Relaxed structures from a DFT study of a free-standing (001) film of 6 cation layers cut from tetragonal (P42/nmc) HfO2; indexed on a 3.6 × 3.6 × 5.2 Å cell, with 2 H2O taken up on each face per 25 Å² cell

They can include metastable forms, forms that only their symmetry keeps from distorting, and reference structures, such as a clean host or a free molecule. Many lattices were held, and may come from another functional. Learned potentials proposed many of the starting structures, and made any amorphous part.

A film (8 H, 12 Hf and 28 O atoms), relaxed in r2SCAN+rVV10:
48
Lattice="5.0421 0 0 0 5.0421 0 0 0 32.5" pbc="T T F"
H 3.543 4.977 7.017
O 3.649 4.18 7.535
H 3.79 2.356 7.645
H 0.384 3.536 7.929
O 0.993 2.911 8.368
H 2.275 1.032 8.529
O 3.59 1.974 8.518
O 1.606 0.431 8.948
Hf 2.72 3.763 9.35
Hf 0.178 1.613 9.872
O 4.092 4.99 10.212
O 1.325 3.155 10.88
O 3.769 2.652 11.057
O 0.964 0.798 11.654
Hf 4.839 4.218 12.049
Hf 2.313 2.045 12.499
O 3.476 0.406 12.871
O 1.228 3.6 13.492
O 3.808 3.097 13.719
O 1.566 1.247 14.318
Hf 2.73 4.66 14.703
Hf 0.209 2.48 15.146
O 4.091 0.846 15.528
O 1.291 4.039 16.131
O 3.755 3.538 16.371
O 0.955 1.688 16.974
Hf 4.837 0.054 17.355
Hf 2.316 2.916 17.798
O 3.48 1.287 18.184
O 1.238 4.479 18.783
O 3.818 3.976 19.01
O 1.57 2.128 19.63
Hf 2.733 0.489 20.003
Hf 0.207 3.358 20.452
O 4.082 1.736 20.848
O 1.277 4.924 21.445
O 3.721 4.421 21.622
O 0.954 2.586 22.289
Hf 4.869 0.921 22.63
Hf 2.327 3.812 23.151
O 3.44 2.103 23.554
O 1.457 0.56 23.984
H 2.771 1.502 23.973
O 4.054 4.665 24.133
H 4.663 4.04 24.572
H 1.256 0.178 24.856
O 1.396 3.396 24.966
H 1.501 2.597 25.483

A film (8 H, 12 Hf and 28 O atoms), relaxed in r2SCAN+rVV10:
48
Lattice="5.0421 0 0 0 5.0421 0 0 0 30.8" pbc="T T F"
H 3.839 1.278 7.017
H 3.697 3.799 7.016
H 2.258 2.38 7.742
H 0.235 4.901 7.741
O 4.121 0.926 7.864
O 3.415 3.447 7.864
O 1.61 1.668 7.965
O 0.884 4.189 7.964
Hf 2.472 0.041 9.08
Hf 0.021 2.562 9.08
O 1.071 1.146 10.341
O 3.604 1.43 10.278
O 1.421 3.667 10.341
O 3.931 3.951 10.277
Hf 2.507 2.504 11.61
Hf 5.024 5.027 11.61
O 3.965 1.217 12.867
O 1.449 1.298 12.894
O 3.563 3.739 12.867
O 1.038 3.819 12.894
Hf 5.025 2.506 14.133
Hf 2.502 5.026 14.133
O 1.036 1.255 15.411
O 3.557 1.254 15.39
O 1.448 3.776 15.41
O 3.969 3.775 15.39
Hf 2.503 2.505 16.667
Hf 5.023 5.026 16.667
O 1.443 1.216 17.934
O 3.968 1.297 17.906
O 1.04 3.737 17.933
O 3.558 3.818 17.907
Hf 5.026 2.503 19.191
Hf 2.501 5.025 19.19
O 3.59 1.143 20.46
O 1.08 1.427 20.522
O 3.939 3.665 20.46
O 1.407 3.948 20.522
Hf 4.99 0.038 21.72
Hf 2.539 2.56 21.72
O 4.128 1.665 22.836
O 3.401 4.186 22.836
O 1.597 0.923 22.936
O 0.89 3.444 22.936
H 4.776 2.377 23.059
H 2.753 4.898 23.059
H 1.315 1.275 23.784
H 1.173 3.796 23.783

A film (8 H, 12 Hf and 28 O atoms), relaxed in r2SCAN+rVV10:
48
Lattice="5.0421 0 0 0 5.0421 0 0 0 30.1" pbc="T T F"
H 4.094 0.964 6.976
H 1.572 1.572 6.976
H 3.464 3.485 6.975
H 0.943 4.092 6.975
O 1.012 0.974 7.497
O 3.534 1.561 7.497
O 1.502 3.495 7.497
O 4.023 4.082 7.497
Hf 2.517 0.007 8.728
Hf 5.038 2.528 8.729
O 3.881 1.081 9.967
O 1.36 1.454 9.966
O 3.674 3.602 9.966
O 1.153 3.975 9.966
Hf 5.038 0.006 11.258
Hf 2.518 2.527 11.258
O 1.219 1.06 12.529
O 3.74 1.473 12.53
O 1.294 3.581 12.529
O 3.815 3.993 12.529
Hf 2.516 0.005 13.783
Hf 5.039 2.526 13.784
O 3.787 1.057 15.048
O 1.266 1.472 15.047
O 3.769 3.578 15.047
O 1.248 3.993 15.048
Hf 5.038 0.003 16.316
Hf 2.518 2.524 16.316
O 1.284 1.053 17.573
O 3.804 1.472 17.573
O 1.233 3.575 17.573
O 3.754 3.992 17.573
Hf 2.519 0.001 18.841
Hf 5.041 2.521 18.841
O 3.687 1.069 20.132
O 1.165 1.45 20.131
O 3.876 3.59 20.132
O 1.355 3.971 20.132
Hf 2.522 2.52 21.371
Hf 0 5.041 21.371
O 1.501 0.962 22.602
O 4.022 1.556 22.603
O 1.021 3.483 22.603
O 3.542 4.077 22.603
H 3.466 0.955 23.124
H 0.945 1.562 23.124
H 4.098 3.476 23.124
H 1.577 4.083 23.125

A film (8 H, 12 Hf and 28 O atoms), relaxed in r2SCAN+rVV10:
48
Lattice="5.0421 0 0 0 5.0421 0 0 0 31.6" pbc="T T F"
H 2.493 1.295 7.004
O 4.477 3.763 6.993
H 0.403 3.871 7.042
H 4.074 4.653 7.106
O 2.973 1.047 7.8
O 2.091 3.624 8.138
H 1.116 2.427 8.298
O 0.473 1.674 8.511
Hf 3.716 2.738 8.94
Hf 1.637 0.147 9.363
O 4.935 4.181 9.679
O 3.174 1.322 10.362
O 2.666 3.778 10.667
O 0.85 0.915 11.221
Hf 4.236 4.851 11.599
Hf 2.043 2.31 12.041
O 0.38 3.437 12.382
O 3.603 1.228 13.017
O 3.097 3.809 13.288
O 1.263 1.592 13.887
Hf 4.652 2.729 14.253
Hf 2.474 0.205 14.693
O 0.819 4.117 15.053
O 4.032 1.291 15.667
O 3.526 3.752 15.933
O 1.697 0.926 16.547
Hf 0.042 4.838 16.907
Hf 2.906 2.314 17.347
O 1.253 3.45 17.713
O 4.461 1.234 18.312
O 3.956 3.815 18.583
O 2.137 1.607 19.218
Hf 0.473 2.733 19.559
Hf 3.323 0.192 20.001
O 1.666 4.129 20.379
O 4.892 1.265 20.933
O 4.385 3.721 21.238
O 2.623 0.861 21.921
Hf 0.879 4.895 22.237
Hf 3.843 2.304 22.66
O 2.043 3.368 23.089
H 1.4 2.615 23.302
O 0.425 1.419 23.462
O 4.585 3.995 23.8
H 3.485 0.39 24.494
H 2.113 1.172 24.559
O 3.081 1.28 24.607
H 0.023 3.748 24.596

A film (8 H, 12 Hf and 28 O atoms), relaxed in r2SCAN+rVV10:
48
Lattice="5.0421 0 0 0 5.0421 0 0 0 31.6" pbc="T T F"
H 3.595 1.321 7.02
H 3.539 3.908 7.281
O 3.922 0.924 7.83
H 0.095 4.966 7.783
H 2.098 2.403 7.956
O 1.423 1.7 8.122
O 3.261 3.484 8.099
O 0.715 4.267 8.114
Hf 2.329 0.087 9.228
Hf 4.919 2.603 9.199
O 3.434 1.575 10.166
O 1.237 3.653 10.449
O 0.989 1.167 10.596
O 3.718 3.99 10.622
Hf 2.47 2.514 11.737
Hf 0.012 4.947 11.814
O 3.533 0.957 12.598
O 1.233 3.84 13.008
O 1.17 1.339 13.182
O 3.714 3.491 13.359
Hf 2.522 0.087 14.19
Hf 0.165 2.597 14.496
O 4.21 0.824 15.086
O 1.539 3.826 15.557
O 1.54 1.318 15.768
O 4.166 3.342 16.196
Hf 0.167 0.069 16.791
Hf 2.512 2.589 17.126
O 3.523 0.791 17.675
O 1.148 3.837 18.151
O 1.149 1.324 18.371
O 3.525 3.303 18.875
Hf 2.523 0.064 19.402
Hf 0.151 2.56 19.743
O 4.225 0.757 20.282
O 1.513 3.814 20.721
O 1.571 1.312 20.987
O 4.223 3.264 21.582
Hf 0.229 0.027 22.022
Hf 2.479 2.586 22.384
O 3.507 0.694 22.958
H 2.756 0.055 23.114
O 1.514 4.089 23.257
O 0.903 1.534 23.514
H 4.633 2.452 24.104
H 1.219 0.983 24.238
O 3.743 2.869 24.293
H 3.892 3.777 24.58

A film (8 H, 12 Hf and 28 O atoms), relaxed in r2SCAN+rVV10:
48
Lattice="5.0421 0 0 0 5.0421 0 0 0 31.7" pbc="T T F"
H 1.428 3.53 7.013
H 3.742 0.575 7.11
O 1.28 2.578 7.109
H 2.165 2.144 7.245
O 3.467 1.127 7.849
O 0.999 0.25 8.198
H 0.243 4.633 8.308
O 4.064 3.656 8.515
Hf 0.081 2.032 9.011
Hf 2.687 4.804 9.437
O 1.5 3.178 9.857
O 3.802 1.309 10.421
O 1.251 0.843 10.77
O 3.535 3.951 11.171
Hf 2.298 2.397 11.705
Hf 4.812 0.175 12.09
O 1.027 3.68 12.614
O 3.726 1.662 13.07
O 1.231 1.303 13.385
O 3.831 4.235 13.753
Hf 0.158 2.841 14.371
Hf 2.662 0.491 14.716
O 1.067 4.391 15.321
O 3.936 1.821 15.702
O 1.415 1.822 15.997
O 3.589 4.389 16.378
Hf 0.142 0.49 16.983
Hf 2.68 2.84 17.329
O 1.311 4.234 17.946
O 3.753 1.302 18.315
O 1.206 1.661 18.63
O 3.549 3.678 19.086
Hf 2.293 0.173 19.609
Hf 4.821 2.395 19.995
O 1.016 3.948 20.528
O 3.774 0.84 20.93
O 1.283 1.306 21.278
O 4.025 3.175 21.843
Hf 0.17 4.8 22.262
Hf 2.606 2.027 22.688
O 1.547 3.652 23.184
H 2.769 4.628 23.392
O 3.524 0.246 23.502
O 0.951 1.123 23.85
H 4.691 2.139 24.455
H 1.227 0.571 24.589
O 3.806 2.573 24.591
H 3.954 3.525 24.687
